First-principles data

Calculations on Sc substituting for La in LaZnSbS (R-3m) (1 in 8) with GGA-PBEsol yield a substitution energy of 1.08 eV.
Calculations on Re substituting for Mo (site 4 of 4) in Mo4S7Te (P3m1) (1 in 12) with rVV10 yield a substitution energy of 1.25 eV.
With r2SCAN+SOC, we obtain for an In-for-Si substitution (next to 1 Si, 5 Ti and 3 Zr) in monoclinic Si<sub>4</sub>Ti<sub>3</sub>Zr<sub>2</sub> (P2<sub>1</sub>/c) (1-in-16 replacement) (remark: doubtful: it includes the strain energy of another functional's geometry) a substitution energy of 2.38 eV.
Calculations on As substituting for S (site 3 of 3) in Pb6S5Se (Pmmm) (1 in 10) with MACE-MPA-0 (machine-learned potential) yield a substitution energy of 1.29 eV.
With LDA, we obtain for Sb substituting for S (site 1 of 2) in Zn2STe (R3m) (1 in 8) (remark: doubtful: it includes the strain energy of another functional's geometry) a substitution energy of 2.33 eV.
With r²SCAN, we obtain for a Cr-for-Fe substitution (next to 4 Fe, 2 Pd and 6 Pt) in monoclinic Fe<sub>5</sub>PdPt<sub>4</sub> (P2/m) (1-in-20 replacement) a substitution energy of 0.40 eV.
Calculations on a Mg-for-Cd substitution (site 2 of 2) in rhombohedral Cd<sub>2</sub>HgSe<sub>3</sub> (R3) (1-in-8 replacement) with LDA (remark: doubtful: it includes the strain energy of another functional's geometry) yield a substitution energy of -1.39 eV.
With r2SCAN+SOC, we obtain for an Au-for-Hg substitution (next to 2 Se and 2 Te) in orthorhombic Hg<sub>3</sub>SeTe<sub>2</sub> (Imm2) (1-in-15 replacement) (remark: doubtful: it includes the strain energy of another functional's geometry) a substitution energy of 0.85 eV.
With PET-OMAD-S (machine-learned potential), we obtain for Cd substituting for Au in BaAu2Sn (R-3m) (1 in 16) a substitution energy of 0.37 eV.
Calculations on an In-for-B substitution in tetragonal AlBGa<sub>2</sub>N<sub>4</sub> (P-42m) (1-in-4 replacement) with PET-OMAD-S (machine-learned potential) yield a substitution energy of 1.54 eV.
Calculations on a Zn-for-Cu substitution in orthorhombic Ag<sub>2</sub>CoCu (Pmm2) (1-in-8 replacement) with r²SCAN (remark: doubtful: the cells may be in different spin or electronic states, so their differences needn't come from the stated change) yield a substitution energy of -0.95 eV.
With HSE, we obtain for a Li-for-Cu substitution in trigonal CuHfSn (P31m) (1-in-9 replacement) a substitution energy of -0.38 eV.
Calculations on a Cr-for-Si substitution in thortveitite-type scandium disilicate (1-in-8 replacement) with r2SCAN+rVV10 yield a substitution energy of 3.37 eV.
Calculations on an Au-for-Ge substitution in rhombohedral As<sub>2</sub>GeTe<sub>4</sub> (R-3m) (1-in-4 replacement) with LDA (remark: doubtful: it includes the strain energy of another functional's geometry) yield a substitution energy of 0.17 eV.
With HSE, we obtain for a Mn-for-Ti substitution in tetragonal SnTaTi<sub>2</sub> (P4<sub>2</sub>/mmc) (1-in-16 replacement) (remark: doubtful: it includes the strain energy of another functional's geometry) a substitution energy of -1.23 eV.
Calculations on a Lu-for-Y substitution in hexagonal Rh<sub>9</sub>Si<sub>2</sub>Sn<sub>3</sub>Y<sub>3</sub> (P-62m) (1-in-6 replacement) with PET-OMat-S (machine-learned potential) yield a substitution energy of -0.08 eV.